Calculations on AlAsBiIn in Pmm2 (in the unit cell of InAlAsSb) with PET-OMat-S (machine-learned potential) yield a wavenumber of the lowest-lying optical phonon at the Brillouin zone centre (negative if imaginary) of 38.99 1/cm.